Computed values

crystal  symmetry  theory  result
ScAl3O6  C2/m  DFT-r2SCAN  volume 15 Å³ per atom
Os3AgB2  P-6m2, hexagonal  r²SCAN+rVV10, with independent particles  film's extinction coefficient k at 193 nm 1.97; film's refractive index n at 193 nm 1.90; thickness for an optical density of 3 at 193 nm 54 nm